Simulation summary

## amorphous Si$_3$N$_4$ with 4.3×10¹⁴ cm⁻² NH$_2$ and 4.3×10¹⁴ cm⁻² NH, (1-ethyl-1,4-cyclohexadiene)(ethylbenzene)ruthenium adsorbed on a full inhibitor layer of acetylacetone (enol) (bound by Hacac + NH2* → C5H7O2* + NH3; 3.4 per nm²), supercell area of 1.16 nm²
transition-state theory on optB88-vdW//r2SCAN+rVV10 results
remark: not checked against measurements; crowded by its periodic images; one patch of a glass that a learned potential made; the slab has a lower form; with estimated vibrations
Arrhenius activation energy of molecular desorption (250 °C): 1.10 eV
log10 of the rate constant of molecular desorption in s⁻¹ (150 °C): 6.0
log10 of the rate constant of molecular desorption in s⁻¹ (250 °C): 8.5
log10 of the rate constant of molecular desorption in s⁻¹ (350 °C): 10.2

## gaseous TiCl2(NEt2)⁺, singlet, rearranged, cation of: dichloro(diethylamido)titanium
ωB97X-D3(BJ) results
shortest Ti-Cl distance: 2.143 Å
Ti-N distance: 1.761 Å

## Ni$_3$Si (trinickel silicide) (space group Pm$\bar{3}$m), bound H–vacancy pair, with the vacancy on the Ni site,, H at a site neighboring 5 Ni
PBEsol on rescaled r2SCAN geometries results
remark: not checked against measurements
binding energy of interstitial H to the vacancy (positive if they attract, without zero-point energy): 0.43 eV
binding energy of interstitial H to the vacancy (positive if they attract, with zero-point energy from r2SCAN): 0.44 eV

## CO⁺ + Mn(OH)(CO)$_2$ + 2e⁻ fragmentation channel of gas-phase Mn(OH)(CO)$_3$ under electron impact
ωB97M-V//ωB97X-D3(BJ) results
remark: not checked against measurements; a ground state's spin is unsure
thermochemical threshold energy at 0 K: 15.14 eV

## gaseous YCl3(NMe3)
PBE0-D3(BJ) results
Y-Cl distance (centre to ligand): 2.466 Å
Y-N distance (centre to ligand): 2.402 Å
intrinsic atomic orbital charge on the central Y: 1.20 e
Bader charge on the central Y: 2.13 e

## gas-phase reaction [Zn(NHtBu)2]2 → 2 Zn(NHtBu)2
a collision-limit estimate on ωB97M(2)//PBE0-D3(BJ) results
remark: not checked against measurements
log10 of an upper bound on the high-pressure rate constant in s⁻¹ (200 °C): 3.6
log10 of an upper bound on the high-pressure rate constant in s⁻¹ (300 °C): 6.7
log10 of an upper bound on the high-pressure rate constant in s⁻¹ (400 °C): 8.9

## gas-phase reaction Nb(NtBu)(OtBu)3 → Nb(NtBu)(OtBu)2 + OtBu
a collision-limit estimate on ωB97M-V//PBE0-D3(BJ) results
remark: not checked against measurements
log10 of an upper bound on the high-pressure rate constant in s⁻¹ (200 °C): -28.6
log10 of an upper bound on the high-pressure rate constant in s⁻¹ (300 °C): -19.8
log10 of an upper bound on the high-pressure rate constant in s⁻¹ (400 °C): -13.6

## Cl* + NH$_3$* → HCl* + NH$_2$* on Al-terminated RuAl(100)
harmonic transition-state theory on RPBE//rev-vdW-DF2 results
log10 of the backward rate constant in s⁻¹ (300 °C, per site at unit coverages): 10.6

## amorphous Ga$_2$O$_3$ (a-Ga$_2$O$_3$), Ga atom (with a share of the trapped electrons; neighbours O at 1.86, 1.92 and 1.96 Å; nearest metal Ga at 2.49 Å; 1.59 Å from the defect) at an O vacancy (charge 0; the missing O was bonded to 3 Ga; nearest metals Ga at 1.6 Å, Ga at 1.6 Å, Ga at 1.9 Å, Ga at 3.4 Å and Ga at 3.5 Å)
LAK ΔSCF on r2SCAN geometries results
remark: not checked against measurements; a learned potential made the glass
core-level Ga 2p binding-energy shift (relative to its element's mean in the defect-free film): 0.00 eV

## Hf-doped InGaZnO$_4$ (R3m, 6.25% of In sites, 7.7×10²⁰ cm⁻³), crystal with Ga and Zn in separate layers, periodic array of neutral dopants, at the undoped r2SCAN lattice, site symmetry 3m, no spin-orbit coupling
DFT-r2SCAN results
remark: not checked against measurements; another form is close in energy, and other methods may prefer it
dopant scattering potential for electrons (rms matrix element times cell volume, between states 0.60 Å⁻¹ apart and 1.09 eV from the band edge): 38 eV Å³

## a-InGaO (In:Ga = 3:1), O atom (bonded to 1 In and 2 Ga; 3.00 Å from the defect) at an O vacancy (charge +2; the missing O was bonded to 3 In and 1 Ga; nearest metals Ga at 1.9 Å, In at 2.3 Å, In at 2.5 Å, In at 2.5 Å and In at 3.4 Å)
DFT-r2SCAN results
remark: such values missed their lab check; a learned potential made the glass; includes a lasting rearrangement of the glass
quadrupole coupling C_Q of ¹⁷O: 6.03 MHz
field-gradient asymmetry η: 0.20

## protonolysis reaction ScCl$_3$ + HN(CH$_3$)$_2$ → Sc(N(CH$_3$)$_2$)Cl$_2$ + HCl in the gas phase
ωB97M-V//ωB97X-D3(BJ) results
remark: this method missed its lab check on transition metals' reaction enthalpies
reaction enthalpy at 298 K: 78.8 kJ/mol
Gibbs energy of reaction at 100 °C and 1 bar: 85.0 kJ/mol
Gibbs energy of reaction at 200 °C and 1 bar: 86.8 kJ/mol
Gibbs energy of reaction at 300 °C and 1 bar: 88.5 kJ/mol
Gibbs energy of reaction at 400 °C and 1 bar: 90.1 kJ/mol

## the gas-phase protolysis NiCp2 + HCOOH → Ni(HCOO)Cp + CpH
ωB97M-V//ωB97X-D3(BJ) results
Eckart tunneling factor at the highest transition state (100 °C): 4.1
Eckart tunneling factor at the highest transition state (200 °C): 2.3
Eckart tunneling factor at the highest transition state (300 °C): 1.8
Eckart tunneling factor at the highest transition state (400 °C): 1.5

## fcc aluminum bicrystal with a Σ3 [1$\bar{1}$0] asymmetric tilt boundary joining (11 11 $\bar{1}$) and (115) planes
RPBE results
remark: the same calculation in r2SCAN missed its lab check
grain boundary energy: 0.279 J/m²

## α-quartz silicon dioxide (space group P3$_2$21), Cu$_\text{Si}$
r2SCAN with HSE06 band edges results
remark: less sure for a partly filled d or f shell; the host's gap may be too narrow; this method missed its lab check
transition level above valence band (0/-1): 2.51 eV
transition level below conduction band (0/-1): 5.28 eV

## slab of Pca2_1 Hf$_{0.5}$Zr$_{0.5}$O$_2$(001) in contact on both sides with the Si face of short-circuited CoSi$_2$(001) electrodes, 8-cation-layer single-domain film, chemically ordered alloy, fluorite-type CoSi$_2$ electrodes strained to match it, atomically abrupt interfaces, cubic fluorite as the polarization reference
r2SCAN+rVV10 results
remark: the same calculation in HSE06 missed its lab check; the electrode is strained by up to 5.1%
electron barrier (interface that the polarization points away from): 1.57 eV
electron barrier (interface that the polarization points toward): 1.47 eV
hole barrier (interface that the polarization points away from): 3.01 eV
hole barrier (interface that the polarization points toward): 3.11 eV

## 3C-carborundum, Ba$_\text{Si}$, defect charge +2, spin moment 4 μ$_B$, concentration 1·10²⁰ cm⁻³, neglecting scattering by free electrons and holes
HSE06 (partly with r2SCAN force constants) + T-matrix and Boltzmann transport results
remark: the same calculation in r2SCAN missed its lab check on dopants that give free carriers; the defect's scattering is probably a little low; leaves out scattering by the defect's spin or reorientation; may not be converged in the phonon mesh
lattice thermal conductivity at 200 K: 207 W/(m K)
lattice thermal conductivity at 400 K: 149 W/(m K)
lattice thermal conductivity at 600 K: 115 W/(m K)

## reaction Si2* → 2 Si* on Si-terminated tetragonal MoSi2(112)
rev-vdW-DF2 results
remark: the saddle has no imaginary mode on a rigid slab; the surface itself rearranges
Si-Si distance in the transition state (breaking bond): 3.25 Å
net Bader charge on the adsorbate in the transition state: 0.16 e
zero-point correction to the forward barrier: -0.02 eV

## Si(110) with a full monolayer of H in on-top sites, cell's unreacted Si-H bonds (11, held in place) around the step Si-H* + HfCl4 → Si-HfCl3* + HCl, simulation cell of 1.3 nm²
PBEsol Born charges results
remark: not checked against measurements; rough, from few k-points
summed infrared intensity of their stretches (before the step, field normal to the surface): 87 km/mol

## scission of surface-bound CH$_3$NH$_2$ into surface-bound CH$_3$ and NH$_2$ on Ni(111)
r2SCAN+rVV10//rev-vdW-DF2 results
remark: the same calculation in rev-vdW-DF2 missed its lab check
activation barrier from the adsorbed reactant: 1.98 eV
energy of the transition state relative to the gas-phase reactant: 0.73 eV

## zinc-blende Si$_{0.5}$Ge$_{0.5}$, Cu$_\text{Si}$, an ordered alloy, charge -2, spin 1/2, about Cs symmetry, nucleus: Si with 4 Ge at 2.41 Å, 2.41 Å from the atom with the most spin, mean of 2 alike
DD-PBE0 on HSE06 geometries results
remark: the isotropic part lacks core polarization
isotropic ²⁹Si hyperfine coupling a: -13.9 MHz
axial ²⁹Si hyperfine coupling b (A∥ = a + 2b): -3.09 MHz

## SiHI–TiSi$_2$(131) adsorption system (Strukturbericht C54 substrate, Si/Ti termination, Miller indices in the a < b < c setting)
optB88-vdW//rev-vdW-DF2 results
remark: the same calculation in rev-vdW-DF2 missed its lab check
formation energy (against SiH4(g), HI(g) and H2(g)): -2.50 eV

## Si-N scission by HF with H$_3$O⁺ (aqueous, H-rich nitride or polysilazane cluster model SiH(NH$_2$)$_2$-NHSiH$_3$), extra explicit H2O: 3, etchant: 1 mol/L, preassociated, mechanism: associative
ωB97M-V/C-PCM//B3LYP-D4 results
remark: this method missed its lab check
Gibbs energy of the third intermediate relative to the separated reactants (adduct, 25 °C): -149.9 kJ/mol
Gibbs energy of the fourth transition state relative to the separated reactants (Si-N breaks, 25 °C): -131.1 kJ/mol
Gibbs energy of the product complex relative to the separated reactants (25 °C): -155.9 kJ/mol

## the gas-phase ion-pair formation e⁻ + SnH3(NMe2) → SnH3⁻ + NMe2⁺ + e⁻
r2SCAN-D4//ωB97X-D3(BJ) results
remark: not checked against measurements; a ground state's spin is unsure; the ion is taken intact, though it has a lower isomer
thermochemical threshold energy at 0 K: 9.02 eV